Task: estimate the DFT-LDA result for NiAg2 [Immm].
Answer: ΔHf 0.20 eV per atom